Simulation summary

VTiHfWO8 in #3 was studied in SevenNet-l3i5 (machine-learned potential) (remark: doubtful: the cell and its end members may not have kept one structure), where its ΔH_mix relative to WTi2VO8 (C222) and WHf2VO8 (C222) equals 2.790 meV per atom.